At the r2SCAN-D4//ωB97X-D3(BJ) level, CF$_3$⁻ formation through loss of neutral NO in DEA to gaseous CF$_3$NO (parent molecule: trifluoronitrosomethane) (remark: not checked against measurements) shows a minimum energy thermochemically required for the reaction at 0 K of -0.02 eV.
At the B2GP-PLYP-D3(BJ)//ωB97X-D3(BJ) level, the gas-phase dissociative ionization e⁻ + HfCp(NMe2) → HfCp⁺ + NMe2 + 2 e⁻ (remark: not checked against measurements; a ground state's spin is unsure) shows a minimum energy thermochemically required for the reaction at 0 K of 9.90 eV.
At the ωB97M-V//ωB97X-D3(BJ) level, the gas-phase dissociative ionization e⁻ + ZrCpBr → ZrCp⁺ + Br + 2 e⁻ (remark: not checked against measurements) shows a minimum energy thermochemically required for the reaction at 0 K of 10.27 eV.
According to CCSD(T)//ωB97X-D3(BJ), dissociative electron attachment to gas-phase MoFCl yielding MoF⁻ + Cl (remark: not checked against measurements; a ground state's spin is unsure) has a minimum energy thermochemically required for the reaction at 0 K of 3.11 eV.
At the r2SCAN-D4//ωB97X-D3(BJ) level, the gas-phase dissociative ionization e⁻ + Zr(NHMe)(OMe)3 → Zr(NHMe)(OMe)2 + OCH3⁺ (rearranged) + 2 e⁻ (remark: not checked against measurements) shows a minimum energy thermochemically required for the reaction at 0 K of 12.03 eV.
According to PBE0-D3(BJ)//ωB97X-D3(BJ), dissociative electron ionisation of an isolated SiF$_3$(OCH$_2$CF$_3$) molecule giving neutral SiF$_2$(OCH$_2$CF$_3$), F⁺ and 2 outgoing electrons (remark: not checked against measurements) has a minimum energy thermochemically required for the reaction at 0 K of 24.15 eV.
At the PBE0-D3(BJ)//ωB97X-D3(BJ) level, the formation of the YH$_2$⁺/NH$_2$⁻ ion pair in electron collisions with free YH$_2$(NH$_2$) molecules (remark: not checked against measurements) shows a minimum energy thermochemically required for the reaction at 0 K of 9.91 eV.
According to r2SCAN-D4//ωB97X-D3(BJ), the gas-phase dissociative ionization e⁻ + IrCp(CO)(PMe3) → Ir(CO)(PMe3) + Cp⁺ + 2 e⁻ (remark: not checked against measurements) has a minimum energy thermochemically required for the reaction at 0 K of 12.11 eV.
According to r2SCAN-D4//ωB97X-D3(BJ), the gas-phase ion-pair formation e⁻ + SnF4(NMe3) → SnF3(NMe3)⁺ + F⁻ + e⁻ (remark: not checked against measurements) has a minimum energy thermochemically required for the reaction at 0 K of 8.76 eV.
At the PBE0-D3(BJ)//ωB97X-D3(BJ) level, the gas-phase dissociative ionization e⁻ + SiMeF3 → SiMeF2⁺ + F + 2 e⁻ (remark: not checked against measurements) shows a minimum energy thermochemically required for the reaction at 0 K of 14.53 eV.
According to PBE0-D3(BJ)//ωB97X-D3(BJ), the gas-phase dissociative electron attachment e⁻ + TiPhCl3 → TiCl3 + Ph⁻ (remark: not checked against measurements) has a minimum energy thermochemically required for the reaction at 0 K of 1.66 eV.
According to B2GP-PLYP-D3(BJ)//ωB97X-D3(BJ), dissociative electron ionisation of isolated Au(N$_2$) (products: Au, N$_2$⁺, 2 e⁻) (remark: not checked against measurements) has a minimum energy thermochemically required for the reaction at 0 K of 15.61 eV.
At the r2SCAN-D4//ωB97X-D3(BJ) level, the gas-phase dissociative ionization e⁻ + CoCp(PH3) → CoCp⁺ + PH3 + 2 e⁻ (remark: not checked against measurements) shows a minimum energy thermochemically required for the reaction at 0 K of 8.62 eV.
According to r2SCAN-D4//ωB97X-D3(BJ), the gas-phase electron-impact dissociative ionization Ta(NH$_2$)$_2$ + e⁻ → NH$_2$⁺ + Ta(NH$_2$) + 2e⁻ (remark: not checked against measurements) has a minimum energy thermochemically required for the reaction at 0 K of 15.37 eV.
According to r2SCAN-D4//ωB97X-D3(BJ), the gas-phase dissociative electron attachment e⁻ + GeHEt2 → GeEt2⁻ + H (remark: not checked against measurements) has a minimum energy thermochemically required for the reaction at 0 K of 1.66 eV.
According to ωB97M-V//ωB97X-D3(BJ), the gas-phase dissociative ionization e⁻ + InMe2(SiMe3) → InMe2 + SiMe3⁺ + 2 e⁻ (remark: not checked against measurements) has a minimum energy thermochemically required for the reaction at 0 K of 8.76 eV.
At the PBE0-D3(BJ)//ωB97X-D3(BJ) level, the gas-phase electron-impact dissociative ionization ZrF$_2$(NH$_2$) + e⁻ → NH$_2$⁺ + ZrF$_2$ + 2e⁻ (remark: not checked against measurements; a ground state's spin is unsure) shows a minimum energy thermochemically required for the reaction at 0 K of 15.60 eV.
According to CCSD(T)//ωB97X-D3(BJ), the gas-phase dissociative electron attachment e⁻ + SiH(OMe)2 → Si(OMe)2 + H⁻ (remark: not checked against measurements) has a minimum energy thermochemically required for the reaction at 0 K of 0.96 eV.
According to r2SCAN-D4//ωB97X-D3(BJ), the gas-phase dissociative ionization e⁻ + Pd(PMe3) → Pd⁺ + PMe3 + 2 e⁻ (remark: not checked against measurements) has a minimum energy thermochemically required for the reaction at 0 K of 10.80 eV.
According to B2GP-PLYP-D3(BJ)//ωB97X-D3(BJ), the F⁻ + Lu channel in DEA to gaseous LuF (remark: not checked against measurements; includes a large, rough spin-orbit shift; an atom's spin-orbit lowering may be too small) has a minimum energy thermochemically required for the reaction at 0 K of 4.07 eV.
According to PBE0-D3(BJ)//ωB97X-D3(BJ), the gas-phase dissociative ionization e⁻ + Ir(thd)(CO)2 → Ir(CO)2 + thd⁺ (rearranged) + 2 e⁻ (thd: 2,2,6,6-tetramethyl-3,5-heptanedionato) (remark: not checked against measurements) has a minimum energy thermochemically required for the reaction at 0 K of 10.74 eV.
At the CCSD(T)//ωB97X-D3(BJ) level, the gas-phase dissociative ionization e⁻ + OsOF2 → OsF2 + O⁺ + 2 e⁻ (remark: not checked against measurements; a large triples correction) shows a minimum energy thermochemically required for the reaction at 0 K of 19.13 eV.
According to r2SCAN-D4//ωB97X-D3(BJ), the gas-phase dissociative ionization e⁻ + CF3SF5 → SF4CF3⁺ (as loosely held pieces) + F + 2 e⁻ (parent molecule: trifluoromethylsulfur pentafluoride) (remark: not checked against measurements) has a minimum energy thermochemically required for the reaction at 0 K of 11.28 eV.
According to B2GP-PLYP-D3(BJ)//ωB97X-D3(BJ), the gas-phase dissociative electron attachment e⁻ + SiH3(CF3) → SiH3 + CF3⁻ (remark: not checked against measurements) has a minimum energy thermochemically required for the reaction at 0 K of 1.90 eV.